| Compound | Case | Method | Remark | Result |
|---|---|---|---|---|
| TiO2(001) (anatase, hydroxylated, terminal OH at 4.7 nm⁻²) | Ti atom (in C6H16N2Ti; bonded to 2 N, and to 2 O of the surface) of the adsorbed product of the step O-H* + O-Ti(NEtMe)3* → (O)2Ti(NEtMe)2* + HNEtMe (earlier: Ti(NEtMe)4 binds at O-H and loses NEtMe as HNEtMe), coverage 0.78 per nm² | r2SCAN ΔSCF on r2SCAN+rVV10 geometries | its lab check passed, but had no case like this; the real surface's full reconstruction is left out; its calibration, in a metal, may not carry over; the product may have lower forms; less sure for a transition metal in a compound | BE(Ti 2p3/2) relative to E_vac of the surface prior to adsorption (single-line experimental calibration) 461.82 eV |
| clean C54-TiSi2(001) | surface Ti atom (bonded to 8 Si, and to N of the adsorbate; 0.2 Å above the adsorbate-free surface's top heavy atom; one of 2 alike) beside intact adsorbed Hf(NEtMe)4, coverage 0.64 per nm² | RPBE ΔSCF on r2SCAN+rVV10 geometries | its lab check passed, but had no case like this; the thin slab distorts; the surface is metastable, as it has a lower form; its calibration, in a metal, may not carry over | Ti 2p3/2 core-level binding energy (CLBE, Fermi-level reference, aligned to one measured peak) 454.17 eV |
| adsorbate-free Ti(0001) | surface Ti atom (bonded to 2 H and 9 Ti, and to Si of the adsorbate; 0.2 Å above the adsorbate-free surface's top heavy atom) beside the adsorbed product of the step SiH4 → SiH3* + H*, coverage 0.84 per nm² | r2SCAN ΔSCF on r2SCAN+rVV10 geometries | its lab check passed, but had no case like this; the product may have lower forms | Ti 2p3/2 core-level binding energy (CLBE, Fermi-level reference, aligned to one measured peak) 453.72 eV; E_B(Ti 2p3/2) − E_B(substrate Ti 2p3/2) -0.01 eV; initial-state contribution to the Ti 2p3/2 core-level shift relative to the substrate peak 0.10 eV; screening component of the substrate-referenced titanium 2p3/2 binding-energy shift -0.11 eV |
| bare TiN(100) | surface Ti atom (bonded to 5 N, and to N of the adsorbate; level with the adsorbate-free surface's top heavy atom) beside intact adsorbed Sn(NMe2)4, coverage 0.86 per nm² | r2SCAN ΔSCF on r2SCAN+rVV10 geometries | its lab check passed, but had no case like this; its calibration, in a metal, may not carry over; at best metastable, as a reacted form is lower | Ti 2p3/2 core-level binding energy (CLBE, Fermi-level reference, aligned to one measured peak) 454.93 eV |